{"compound": "orthorhombic Ca₂MnAlO₅", "space_group": "Ima2", "method": "r2SCAN", "magnetic moment at the Mn site [μB]": 3.28}
{"compound": "orthorhombic BaPuO₃ (barium plutonate)", "space_group": "Pnma", "method": "r2SCAN", "magnetic moment at the Pu site [μB]": 3.56}